Calculated properties

Ba$_2$Sr$_3$O(O$_2$)$_4$ (space group #1) / r2SCAN / density 5.11 g/cm^3 / signed distance to the hull of all other phases (positive above) 29 meV atom⁻¹ / cohesive energy E$_c$ 4.69 eV/atom
NaMgZn$_2$InS$_5$ (space group #11) / r2SCAN / density 3.78 g/cm^3 / signed distance to the hull of all other phases (positive above) 36 meV atom⁻¹ / cohesive energy E$_c$ 3.41 eV/atom
LiMgInTeO6 (space group R3) / r2SCAN / density 5.62 g/cm^3 / signed distance to the hull of all other phases (positive above) 35 meV atom⁻¹ / cohesive energy E$_c$ 4.40 eV/atom
RbY$_3$(CN$_2$)$_5$ (space group #15) / r2SCAN / density 2.92 g/cm^3 / signed distance to the hull of all other phases (positive above) 19 meV atom⁻¹ / cohesive energy E$_c$ 6.10 eV/atom
AsS2 (space group P21) / r2SCAN+rVV10 / density 3.39 g/cm^3 / signed distance to the hull of all other phases (positive above) 18 meV atom⁻¹ / cohesive energy E$_c$ 3.20 eV/atom
AgBi$_2$Te$_4$ (space group #166) / r2SCAN+rVV10 / density 7.88 g/cm^3 / signed distance to the hull of all other phases (positive above) 41 meV atom⁻¹ / cohesive energy E$_c$ 2.76 eV/atom / total density of states (TDOS) at E$_F$ 0.72 per eV per atom
BaAl$_2$Sn$_2$ (space group #62) / r2SCAN / density 4.89 g/cm^3 / cohesive energy E$_c$ 3.53 eV/atom / total density of states (TDOS) at E$_F$ 0.141 per eV per atom
Ni2MoO6 (space group P-31m) / r2SCAN+U / density 5.87 g/cm^3 / signed distance to the hull of all other phases (positive above) 120 meV atom⁻¹
Y$_3$Hf$_4$N$_8$ (space group #12) / r2SCAN / density 8.88 g/cm^3 / cohesive energy E$_c$ 7.01 eV/atom / total density of states (TDOS) at E$_F$ 0.165 per eV per atom
Y2Be2SiO7 (space group P21) / r2SCAN / density 4.40 g/cm^3 / signed distance to the hull of all other phases (positive above) 23 meV atom⁻¹ / cohesive energy E$_c$ 6.79 eV/atom [measured: Y2Be2SiO7 (P-421m): density = 4280 kg/m³]
LuI2 (space group P-3m1) / r2SCAN+D4 / density 6.86 g/cm^3 / signed distance to the hull of all other phases (positive above) 154 meV atom⁻¹ / total density of states (TDOS) at E$_F$ 0.51 per eV per atom
IrSiTe (space group #61) / r2SCAN+rVV10 / density 10.13 g/cm^3 / signed distance to the hull of all other phases (positive above) -52 meV atom⁻¹ / cohesive energy E$_c$ 5.53 eV/atom
NbCo$_6$Sn$_3$ (space group #176) / r2SCAN / density 8.39 g/cm^3 / signed distance to the hull of all other phases (positive above) 250 meV atom⁻¹ / cohesive energy E$_c$ 4.30 eV/atom / total density of states (TDOS) at E$_F$ 0.57 per eV per atom
spinel Ni$_2$GeO$_4$ / r2SCAN+U / density 6.03 g/cm^3 / signed distance to the hull of all other phases (positive above) -49 meV atom⁻¹
NdLi<sub>3</sub>As<sub>2</sub> (space group P-3m1) / r2SCAN / density 4.70 g/cm^3 / signed distance to the hull of all other phases (positive above) -12 meV atom⁻¹
Ni2CuZn4 (space group I4/mmm) / r2SCAN / density 8.59 g/cm^3 / signed distance to the hull of all other phases (positive above) 32 meV atom⁻¹ / cohesive energy E$_c$ 2.90 eV/atom / total density of states (TDOS) at E$_F$ 0.40 per eV per atom
HfBe2C2 (space group P-3m1) / HSE06 / density 8.01 g/cm^3 / signed distance to the hull of all other phases (positive above) 57 meV atom⁻¹
KLi$_2$VSi$_4$O$_{12}$ (space group #5) / r2SCAN / density 2.93 g/cm^3 / signed distance to the hull of all other phases (positive above) -16 meV atom⁻¹ / cohesive energy E$_c$ 5.91 eV/atom
Ba$_4$Ni$_3$O$_{10}$ (space group #64) / r2SCAN / density 6.32 g/cm^3 / signed distance to the hull of all other phases (positive above) 36 meV atom⁻¹ / cohesive energy E$_c$ 4.99 eV/atom
Zr$_2$N$_2$Te (space group #194) / r2SCAN+rVV10 / density 6.76 g/cm^3 / signed distance to the hull of all other phases (positive above) -67 meV atom⁻¹ / cohesive energy E$_c$ 6.52 eV/atom / total density of states (TDOS) at E$_F$ 0.09 per eV per atom
SiTe$_2$ (space group #142) / r2SCAN+rVV10 / density 4.61 g/cm^3 / cohesive energy E$_c$ 3.34 eV/atom [measured: SiTe2 (CdI2 type, P-3m1): density = 4.39 g/cm³ (pycnometry)]
Ba$_8$V$_{15}$ReO$_{40}$(SeO$_3$)$_8$ (space group #6) / r2SCAN / density 4.50 g/cm^3 / cohesive energy E$_c$ 5.38 eV/atom / total density of states (TDOS) at E$_F$ 0.092 per eV per atom
pyroxene CaZnGe$_2$O$_6$ / r2SCAN / density 4.82 g/cm^3 / signed distance to the hull of all other phases (positive above) 10 meV atom⁻¹ / cohesive energy E$_c$ 4.99 eV/atom
BiAlO$_3$ (space group #87) / r2SCAN / density 7.43 g/cm^3 / signed distance to the hull of all other phases (positive above) 27 meV atom⁻¹ / cohesive energy E$_c$ 5.17 eV/atom [measured: BiAlO3 (perovskite, R3c): density = 8.201 g/cm³ (from unit-cell volume)]
AsS$_3$ (space group #1) / r2SCAN+rVV10 / density 2.73 g/cm^3 / cohesive energy E$_c$ 3.13 eV/atom
LaAu$_2$HgCd$_8$ (space group #141) / r2SCAN / density 10.35 g/cm^3 / signed distance to the hull of all other phases (positive above) 35 meV atom⁻¹ / cohesive energy E$_c$ 1.90 eV/atom / total density of states (TDOS) at E$_F$ 0.28 per eV per atom
Ti$_3$CdB$_5$ (space group #164) / r2SCAN / density 5.53 g/cm^3 / signed distance to the hull of all other phases (positive above) 9 meV atom⁻¹ / cohesive energy E$_c$ 6.05 eV/atom / total density of states (TDOS) at E$_F$ 0.17 per eV per atom
InAl(BO3)2 (space group R-3) / r2SCAN / density 4.73 g/cm^3 / signed distance to the hull of all other phases (positive above) -7 meV atom⁻¹ / cohesive energy E$_c$ 6.15 eV/atom
NaHfTa6Bi (space group P4/nmm) / r2SCAN / density 13.12 g/cm^3 / cohesive energy E$_c$ 6.43 eV/atom / total density of states (TDOS) at E$_F$ 0.937 per eV per atom
Sc$_2$Zr$_3$N$_6$ (space group #12) / r2SCAN / density 5.26 g/cm^3 / signed distance to the hull of all other phases (positive above) 76 meV atom⁻¹ / cohesive energy E$_c$ 6.77 eV/atom
Al$_2$Cr$_3$O$_{12}$ (space group #60) / r2SCAN / density 3.47 g/cm^3 / signed distance to the hull of all other phases (positive above) 25 meV atom⁻¹ / cohesive energy E$_c$ 5.22 eV/atom
W$_2$P (space group #11) / r2SCAN / density 14.86 g/cm^3 / signed distance to the hull of all other phases (positive above) 51 meV atom⁻¹ / cohesive energy E$_c$ 6.67 eV/atom / total density of states (TDOS) at E$_F$ 0.45 per eV per atom